First-principles data

r²SCAN predicts that Lu10CuAu (space group I4/mmm) (-1.2% uniaxial strain along [001]) has a volume of 26.4 Å³ per atom.
GGA-PBEsol gives Al₇As₅Sb₂ (space group R3m, rhombohedral) (under an applied pressure of 3 GPa) a volume of 23.6 Å³ per atom.
r2SCAN+rVV10 gives Sn2TiTe6 (space group R-3) a lowest optical phonon at the zone centre (negative if imaginary) of 42.18 cm⁻¹.
PBEsol on HSE06 bands + spin-orbit coupling gives Ga2BP3 (space group P3m1) (-1.2% uniaxial strain along [0001]) an electron mobility at 300 K (mean over directions) of 127.0 cm²/(V s), an electron mobility at 300 K (along the stress) of 65.93 cm²/(V s), an electron mobility at 300 K (across the stress, on average) of 157.5 cm²/(V s), a hole mobility at 300 K (mean over directions) of 482.3 cm²/(V s), a hole mobility at 300 K (along the stress) of 228.6 cm²/(V s) and a hole mobility at 300 K (across the stress, on average) of 609.1 cm²/(V s).
r²SCAN gives ordered InP₀.₆₂₅Sb₀.₃₇₅ (space group Pm, monoclinic) a lowest optical phonon at the zone centre (negative if imaginary) of 29.18 cm⁻¹.
r2SCAN+D3(BJ) gives ordered MoSe₀.₅Te₁.₅ (space group Pm, monoclinic) (+3% strain applied along the [100] axis) a lowest optical phonon at the zone centre (negative if imaginary) of 96.67 cm⁻¹.
GGA-PBEsol predicts that TiNb₂RuN₂ (space group Imm2, orthorhombic) has a bulk modulus of 245 GPa.
GGA-PBEsol predicts that BaPtAs₂ (space group P2/m, monoclinic) has a bulk modulus of 63 GPa.
HSEsol predicts that Ge₃P₄ (space group P4̄3m, cubic) (lattice fixed to that of Si₃P₄) has a computed band gap of 0.38 eV.
rVV10 predicts that ZrRuI₆ (space group P31m, trigonal) has an elastic constant C33 of 49.63 GPa, an elastic constant C44 of 7.78 GPa and a Poisson's ratio (Hill average) of 0.262.
r²SCAN gives LiCa₂AgBr₆ (space group R3, rhombohedral) (+1.5% strain applied along the [11̄00] axis) (remark: without LO-TO splitting) a highest zone-center phonon frequency of 226 cm⁻¹.
GGA-PBEsol predicts that BaAgGaSn₂ (space group I4mm, tetragonal) has a resistivity times mean free path, ρλ (in the basal plane) of 13.86 10⁻¹⁶ Ω m², a resistivity times mean free path, ρλ (along c) of 29.41 10⁻¹⁶ Ω m², a Poisson's ratio (Hill average) of 0.316, a longitudinal speed of sound in a polycrystal of 3.476 km/s, a transverse speed of sound in a polycrystal of 1.802 km/s and an elastic Debye temperature of 203.4 K.
optB88-vdW gives AlSH (space group P1, triclinic) (remark: doubtful: the cell isn't fully relaxed) a volume of 19.0 Å³ per atom.
r²SCAN predicts that ordered RuAl₁.₇₅In₁.₂₅ (space group Cm, monoclinic) has a highest zone-centre vibration of the computed cell of 385.4 cm⁻¹ and an energy of mixing from RuIn3 and RuAl3 in the P42/mnm structure of 44.21 meV/atom.
HSE predicts that Mo₆RuNi (space group Pm3̄, cubic) has a bulk modulus of 287 GPa.
GGA-PBEsol gives ordered Ga₀.₈Al₀.₂P₀.₆Sb₀.₄ (space group R3m, rhombohedral) a formation energy of -0.25 eV per atom.
HSE gives MoCu₃ (space group Pmm2, orthorhombic) a computed band gap of 0.00 eV.
vdW-DF-C09 gives Au2SiS3 (space group Cc) a mean electron effective mass of 0.48 electron masses.
MEAM (force field) predicts that fcc Ca (+1.5% strain applied along the [111] axis) has an energy relative to the unstrained cell of 0.765 meV/atom and a uniaxial stress, positive in tension of 0.374 GPa.
r2SCAN+SOC predicts that WMoRu (space group P4/nmm, tetragonal) (lattice fixed to that of NbMoRu) has a density of states within about 0.2 eV of the Fermi level of 0.676 states/eV per atom.
HSEsol predicts that TiSi2-type RuAl₂ (+1% equibiaxial strain in (100), other strain components zero) has a computed smallest direct gap of 1.726 eV, an energy relative to the unstrained cell of 3.790 meV/atom and a mean in-plane stress, positive in tension of 4.687 GPa.
GGA-PBEsol predicts that Nb₃Ti₂Mo₄ (space group P3̄m1, trigonal) has a shear modulus (Hill average) of 47.70 GPa, a Young's modulus (Hill average) of 132.6 GPa, an elastic constant C11 of 254.0 GPa, an elastic constant C12 of 172.0 GPa, an elastic constant C13 of 164.1 GPa and an elastic constant C33 of 305.1 GPa.
MACE-MPA-0 (machine-learned potential) predicts that Ca₂O₂Cl₃ (space group C2/m, monoclinic) (-2% strain applied along the [100] axis) (remark: doubtful: it relaxed to a cell whose proportions differ from the given one's by over 8%; without LO-TO splitting) has a highest zone-center phonon frequency of 1083 cm⁻¹.
r2SCAN+D3(BJ) gives AsSe₂S₃F (space group P1, triclinic) (remark: doubtful) a static dielectric constant of 6.7.